[r²SCAN+rVV10 with HSE06 band edges] CuAlTe2 (I-42d, #122), magnesium substituting for copper (MgCu), in the growth that favours it most: defect formation energy E^f for a mid-gap Fermi level = 1.02 eV
[r2SCAN] ZnP2(110) surface (Pna21, #33), outermost layer Zn, subsurface ZnP2: perpendicular relaxation of the outermost zinc atoms away from the slab's central plane = -0.84 Å